Calculated properties

PBEsol on HSE06 geometries gives Cl on O's site next to Mg on Zr's site in monoclinic ZrO2 (P21/c) (charge -2, spin 1/2, on the O site with 3 Zr at a mean 2.09 Å, about C1 symmetry, nucleus: Zr with 6 O at 2.12 to 2.29 Å and 1 Cl at 2.48 Å, with the most spin) (remark: hardly checked against measurements for such a metal; the orbital term is left out, and may be large; the isotropic part lacks core polarization) an axial hyperfine parameter b of ⁹¹Zr (defined by A∥ = a + 2b) of -9.09 MHz.

PBEsol on HSE06 geometries gives Mg on Hf's site next to Si on Hf's site in HfZrO4 (Pc) (polar orthorhombic phase, Hf and Zr in alternate (001) planes, charge -1, spin 1/2, about C1 symmetry, nucleus: Zr with 7 O at 2.10 to 2.22 Å, 2.15 Å from the atom with the most spin) (remark: this charge is never the stable one; the isotropic part lacks core polarization) an axial hyperfine parameter b of ⁹¹Zr (defined by A∥ = a + 2b) of -0.43 MHz.